First-principles data

Within r²SCAN, tetragonal V4Fe5Al (No. 123) (remark: doubtful: the cells may be in different spin or electronic states, so their differences needn't come from the stated change) is found to have a net spin moment of 0.3 μB/atom.